Ru (space group P6_3/mmc), isolated 0.68 nm thick (11-20) slab, thickness: 5 atomic layers, top-side adsorbate: ordered H at 5 atoms/nm², temperature: 300 K, transport direction: [0001]; RPBE on rescaled r2SCAN geometries (remark: not checked against measurements; functionals differ widely on its moments); ballistic-limit G/W (chemical potential shift Δμ = -0.2 eV) 9.16 G₀/nm; ballistic-limit G/W (chemical potential shift Δμ = -0.1 eV) 8.87 G₀/nm; ballistic-limit G/W (chemical potential shift Δμ = +0.1 eV) 8.35 G₀/nm; ballistic-limit G/W (chemical potential shift Δμ = +0.2 eV) 9.31 G₀/nm
H loss from adsorbed (CH3)2NNH2 to give CH3N(CH2)NH2* and H* on Rh(111) after preadsorption of 1.9 C5H5 per nm², supercell area of 1.57 nm²; harmonic transition-state theory on optB88-vdW//rev-vdW-DF2 (remark: the same calculation in rev-vdW-DF2 missed its lab check on clean surfaces' barriers; may be too fast, as any rise to the separated fragments isn't counted); log10(k_1/s⁻¹), forward step, T = 200 °C 5.1; log10(k_1/s⁻¹), forward step, T = 300 °C 6.4; log10(k_1/s⁻¹), forward step, T = 400 °C 7.4
TiSi (space group Pnma), Pt interstitial (Pt(i)); optB86b-vdW on r2SCAN geometries (remark: not checked against measurements; it pushes an atom of Si off its site); solution energy of Pt relative to bulk Pt 2.90 eV
gaseous GaMe(NHtBu), name: (tert-butylamido)(methyl)gallium; G0W0@ωB97X-D3(BJ)//ωB97X-D3(BJ) (remark: not checked against measurements); binding energy of occupied level 19, counted from the highest, with levels of like energy grouped 25.4 eV; binding energy of occupied level 20, counted from the highest, with levels of like energy grouped 25.4 eV; binding energy of occupied level 21, counted from the highest, with levels of like energy grouped 27.1 eV; binding energy of occupied level 22, counted from the highest, with levels of like energy grouped 27.1 eV
AlN, Hf-vacancy pair (Hf(Al)–V(Al)), charge -1, spin 1/2, about C1 symmetry, nucleus: Al with 4 N at 1.87 to 1.89 Å, 1.89 Å from the atom with the most spin; DD-PBE0 on HSE06 geometries; integrated spin magnetization in the atom's Voronoi volume 0.003 electrons
O/Ta(110) with 19.6 O atoms nm⁻² adsorbed on the originally clean surface, reaction 1/2 O2(g) → O(surface), 0.92 nm² supercell; r2SCAN+rVV10 (remark: this method missed its lab check; a rebuilt layer, which a real surface needn't reach); cumulative average reaction energy up to this coverage, starting from zero -4.89 eV; coverage-averaged reaction energy, 13.0 nm⁻² → this coverage -4.72 eV
W2N (space group I41/amd), free-standing 0.39 nm thick (001) film, 6 atomic layers, both faces W-terminated and cut 0.14 Å above the next N layer, 300 K, current along the less conductive in-plane <100> axis; PBEsol + non-self-consistent spin-orbit coupling on rescaled r2SCAN geometries (remark: not checked against measurements); ballistic-limit G/W (chemical potential shift Δμ = -0.2 eV) 1.90 G₀/nm; ballistic-limit G/W (chemical potential shift Δμ = -0.1 eV) 1.06 G₀/nm; ballistic-limit G/W (chemical potential shift Δμ = +0.1 eV) 2.17 G₀/nm; ballistic-limit G/W (chemical potential shift Δμ = +0.2 eV) 2.39 G₀/nm
vacancy on the Ga site near the interface of Al2O3 and As-terminated In0.5Ga0.5As (001), In0.5Ga0.5As side of interface 2, 2.4 Å in, lower (001) face of In0.5Ga0.5As with As termination against Al2O3, 4 As first neighbours; HSE06 (remark: one site in one model; one charge is only metastable; not converged with the cell's size; this method missed its lab check); energy of the -2/-3 transition level relative to the valence-band edge of In0.5Ga0.5As 0.74 eV; depth of the (-2/-3) level below the In0.5Ga0.5As conduction band minimum -0.22 eV; E_t − E_v (-2/-3), a-Al2O3 4.32 eV; E_C − E_t (-2/-3, a-Al2O3) 1.11 eV
normal spinel MgAl2O4, Sr substitutional on Mg (Sr(Mg)), optimal growth conditions for doping, Sr at -5.35 eV and Mg at -4.89 eV on a chemical-potential scale where the pure elements are 0; r2SCAN with HSE06 band edges (remark: not checked against measurements); E_form at the VBM (q = 0) 2.71 eV; formation energy for E_F in the middle of the band gap 2.71 eV
cubic BAs (space group F-43m), As-Be pair (As(B)–Be(B)), charge +1, atom: B with 4 As at 2.05 to 2.07 Å, 3.5 Å from the defect; PBEsol ΔSCF on r2SCAN geometries (remark: such values missed their lab check, which had only other elements; one k-point can split like atoms by about 0.3 eV); B 1s core-level shift relative to the perfect crystal 0.55 eV
3% biaxially expanded Au(111); r2SCAN+rVV10; Au d-band center relative to E_F, topmost layer -3.59 eV
MgO, Ga-vacancy pair (Ga(Mg)–V(O)), charge 0, spin 1/2, about C4v symmetry, nucleus: Mg with 5 O at 2.06 to 2.11 Å, 4.03 Å from the atom with the most spin; DD-PBE0 on HSE06 geometries; C_Q(²⁵Mg) -0.02 MHz; integrated spin magnetization in the atom's Voronoi volume 0.185 electrons
hydroxylated α-Al2O3(0001) with a bridging OH density of 15.3 nm⁻², loss peak (mostly the antisymmetric deformation of CH3 bonded to N) in the infrared difference spectrum (after less before, reacting groups only, field normal to the surface, 20 cm-1 line width) of the step O-H* + O-SiMe2(NMe2)* → (O)2SiMe2* + HNMe2 (earlier: SiMe2(NMe2)2 binds at O-H and loses NMe2 as HNMe2), 1.4 nm² surface cell; r2SCAN+rVV10 (remark: such values missed their lab check in r2SCAN+rVV10; the product may have lower forms); ν̃_harm 1504 cm⁻¹
rutile GeO2 (space group P42/mnm), Al on Ge's site next to Ga on Ge's site, in its lowest form at each charge; HSE06 (remark: the pair may not be bound; not checked against measurements); lowest eigenvalue of the elastic dipole tensor in charge state -2, with the Fermi level at the VBM (positive for lattice expansion) 5.1 eV; P_2 (principal elastic dipole components ordered P_1 ≤ P_2 ≤ P_3, positive = expansive), q = -2, E_F = E_VBM 6.4 eV; largest eigenvalue of the defect force-dipole tensor at charge -2, with the Fermi level at the valence band edge (positive when the defect expands the lattice) 6.7 eV
a shorted capacitor of polar (Pca21) Hf0.5Zr0.5O2 (001) between O-ended RuO2(100) electrodes, 8 cation planes thick, ordered alloy, rutile RuO2 strained to fit the film, abrupt single-domain model, polarization counted from cubic fluorite, with 1/2 H added for each outermost cation at its top interface, polarized toward the top interface; RPBE on r2SCAN+rVV10 geometries (remark: the same calculation in HSE06 missed its lab check; an electrode reconstructed; sensitive to spin); n-type SBH (polarization away from the interface) 3.23 eV; electron Schottky barrier height with polarization pointing toward the interface 2.00 eV; hole barrier height for polarization directed away from the interface 0.91 eV; hole barrier Φ_h at the interface with positive bound polarization charge 2.14 eV
amorphous In-Ga-Zn oxide (In:Ga:Zn = 10:1:1), Ga atom (bonded to 5 O; 3.88 Å from the defect) at interstitial H (charge +1; as a hydroxyl; nearest metals Zn at 2.5 Å, In at 2.7 Å, In at 2.8 Å, In at 2.8 Å and In at 3.4 Å); r2SCAN (remark: such values missed their lab check; a learned potential made the glass); ⁷¹Ga quadrupolar coupling constant C_Q 24.2 MHz; quadrupolar asymmetry parameter η_Q 0.12
TaN (space group P-6m2), S interstitial (S(i)), S on the N site with the host atom pushed off it, p(H2S) = p(H2) = 1 bar, assuming no compound formation; PBEsol on rescaled r2SCAN geometries (remark: not checked against measurements; the small cell strains the interstitial, raising its energy); base-10 logarithm of the solid solubility of sulfur at 100 °C in atoms per matrix atom -94.7; base-10 logarithm of the solid solubility of sulfur at 400 °C in atoms per matrix atom -53.7; base-10 logarithm of the solid solubility of sulfur at 800 °C in atoms per matrix atom -34.5
aqueous oxidation of the Si-Si bond of SiF3-SiH2PH2 (a cluster model of phosphorus-doped silicon) by peracetic acid, 3 extra explicit H2O, [etchant] = 1 M, multistep oxidation pathway; r2SCAN-D4/SMD//B3LYP-D4 (remark: this method missed its lab check); relative Gibbs energy of the pre-reactive complex (25 °C, separated reactants as zero) 24.8 kJ/mol; G_rel of the Si–O bond-forming, H-transfer transition state TS1 (25 °C, zero at separated reactants) 26.2 kJ/mol; relative Gibbs energy of the intermediate adduct (25 °C, separated reactants taken as zero) 9.7 kJ/mol; Gibbs free energy of TS2 relative to the free reactants at 25 °C (2 Si–O bonds form, Si–Si breaks and O–O breaks) 0.3 kJ/mol; Gibbs free energy of the product complex relative to the separated reactants at 25 °C -510.3 kJ/mol
TS2 (aqueous Ge–O cleavage by HF2⁻, Ge(OH)3-OGe(OH)3 cluster model of GeO2), 2 further explicit waters, etchant at 1 mol/L, associative path; at this point: Ge-O breaks and H transfer; B3LYP-D4/C-PCM; r(Ge–O_leaving) 2.039 angstrom; magnitude of the imaginary wavenumber 161 cm⁻¹
NiCl2(10-14), ligand transfer Cl* + SiI(CH3)3 → I* + SiCl(CH3)3, which hands I to a top Ni atom (originally bonded to 5 Cl), 1.44 nm² cell; rev-vdW-DF2//r2SCAN+rVV10 (remark: not checked against measurements; includes a rearrangement after desorption); desorption energy of the volatile product -0.14 eV
Cu (space group Fm-3m), Ni-N pair (Ni on Cu's site and interstitial N), 108-site supercell, 4.04 Å apart, sharing 1 host neighbour, N beside 6 Cu; RPBE on rescaled r2SCAN geometries (remark: not checked against measurements); binding energy E_b (positive values indicate an attractive interaction) -0.007 eV
monoclinic ZrO2 (space group P21/c), C on O's site next to Ta on Zr's site, charge 0, spin 1/2, on the O site with 4 Zr at a mean 2.21 Å, about C1 symmetry, nucleus: O with 3 Zr at 2.15 to 2.30 Å and 1 Ta at 2.28 Å, 2.63 Å from the atom with the most spin; r2SCAN on HSE06 geometries (remark: this charge is never the stable one; in a test radical the isotropic part was over 25% off the all-electron value); isotropic ¹⁷O HFCC -17.1 MHz; axial component of the ¹⁷O hyperfine tensor, (A∥ − A_iso)/2 -5.06 MHz
HfZrO4 (space group Pc), Al on Hf's site next to Sr on Hf's site, polar orthorhombic phase, Hf and Zr in alternate (001) planes, charge -3, atom: Al with 5 O at 1.82 to 2.18 Å, part of the defect; r2SCAN ΔSCF (remark: such values missed their lab check, which had only other elements); Al 2p XPS chemical shift vs. Al on the Hf site (q = -1) -0.48 eV; initial-state contribution to the Al 2p core-level shift relative to substitutional Al on the Hf site in charge state -1 -0.52 eV; final-state contribution to the Al 2p core-level shift relative to Al on the Hf site in charge state -1 0.04 eV
the reactant complex of the gas-phase protolysis ReF6 + HN(CH3)2 → Re(N(CH3)2)F5 + HF, doublet; ωB97X-D3(BJ); Re–F distance (bond broken in the reaction) 1.89 angstrom; bond order (Mayer) of the Re–F bond broken on going from reactants to products 0.89; H–N distance (bond broken in the reaction) 1.02 angstrom; bond order (Mayer) of the H–N bond broken on going from reactants to products 0.94; Re–N distance (bond formed in the reaction) 2.24 angstrom; Mayer bond order (MBO) of the Re–N bond created during the reaction 0.61
bare (-111) surface of monoclinic HfO2, O atom (bonded to C, and to Hf of the surface; O-C 1.19 Å, O-surface Hf 2.32 Å) of intact adsorbed CoCp(CO)2, at a coverage of 0.76/nm²; r2SCAN ΔSCF on r2SCAN+rVV10 geometries (remark: not checked against measurements); core-level O 1s binding-energy shift (relative to O bonded to C in gaseous CoCp(CO)2) -0.84 eV; initial-state part of the O 1s shift (relative to O bonded to C in gaseous CoCp(CO)2) 0.54 eV; final-state (screening) part of the O 1s shift (relative to O bonded to C in gaseous CoCp(CO)2) -1.38 eV
W (space group Im-3m), free-standing 1.12 nm thick (110) film, 5 atomic layers, with 7 Cl atoms/nm² adsorbed in an ordered layer on the top face, 300 K, current along [1-1-1]; PBEsol on rescaled r2SCAN geometries (remark: not checked against measurements; the adsorbed atoms are so close that they probably repel and overlap); conductance per unit width in the ballistic limit 12.8 G₀/nm; G_ballistic/A 0.890 ×10¹⁵ S/m²; per-area ballistic conductance ratio (G/A)/(G/A)_bulk 0.933; fraction of bulk conductivity at the same constant scattering time 0.628; ballistic conductance ratio G/G_clean (same crystallographic direction) 0.725
BaTiO3 perovskite, 1 Ba replaced by K and 1 Ti replaced by Ta, 8 formula units, single SQS, zero stress, space group Cm; r2SCAN+rVV10 (remark: not checked against measurements); ⟨Ba–X⟩ bond length 2.827 angstrom; length of the shortest bond to any barium atom 2.739 angstrom; effective coordination number (ECoN) of Ba 11.9; max. Ba displacement from ideal site 0.13 angstrom; ⟨K–X⟩ bond length 2.845 angstrom; length of the shortest bond to any potassium atom 2.758 angstrom
the aqueous equilibrium [MoO(OH)3(H2O)] + C2H2O4 ⇌ [MoO(C2O4)(OH)(H2O)2] + H2O, ligand, in any protonation state: oxalate; PBE0-D3(BJ)/SMD//B3LYP-D4 with no outer waters (remark: not checked against measurements, and ωB97M-V/SMD's mean absolute error on binding constants is 9.3 log units); decadic logarithm of K_eq at 25 °C 7.6
amorphous In-Zn-O with In:Zn = 2:1, O atom (neighbours Zn at 2.17 Å (which has 5 O), In at 2.27 Å (5 O), In at 2.28 Å (5 O), In at 2.30 Å (5 O), In at 2.31 Å (6 O); 2.33 Å from the defect) at an O vacancy (charge 0; the missing O was bonded to 3 In; nearest metals In at 1.7 Å, In at 2.3 Å, In at 2.5 Å, In at 3.0 Å and In at 3.2 Å); LAK on r2SCAN geometries (remark: such values missed their lab check; a learned potential made the glass; the structure isn't a minimum in HSE06); NQCC C_Q for ¹⁷O 1.67 MHz; quadrupolar asymmetry parameter η_Q 0.85
Ta-for-Ni substitution at the Σ5 (310)[001] symmetric tilt grain boundary in NiAl of CsCl type, Ni substitutional site, 1.4 Å off the boundary plane, 1 solute/0.78 nm²; r2SCAN (remark: not checked against measurements); energy change on moving the solute from a substitutional site in bulk NiAl to the segregation site -0.89 eV
the reaction CHCCHC* → CCHCC* + H* on Al/Cu-terminated θ-CuAl2(101); harmonic transition-state theory on optB88-vdW//rev-vdW-DF2 (remark: the same calculation in rev-vdW-DF2 missed its lab check on barriers); log10(k_1/s⁻¹), forward step, T = 200 °C -2.6; log10(k_1/s⁻¹), forward step, T = 300 °C 0.2; log10(k_1/s⁻¹), forward step, T = 400 °C 2.1; log10 of the backward rate constant in site⁻¹ s⁻¹ at 300 °C and unit coverages 3.2
Ru(chd)(CO)3 adsorbed on Ru/Si-terminated CsCl-type RuSi(110), chd: 1,3-cyclohexadiene; r2SCAN+rVV10//rev-vdW-DF2 (remark: the same calculation in rev-vdW-DF2 missed its lab check on binding energies); ΔG of adsorption at 200 °C and a pressure of 10 Pa, harmonic adsorbate model -0.50 eV; ΔG of adsorption at 300 °C and a pressure of 10 Pa, harmonic adsorbate model -0.19 eV; ΔG of adsorption at 400 °C and a pressure of 10 Pa, harmonic adsorbate model 0.11 eV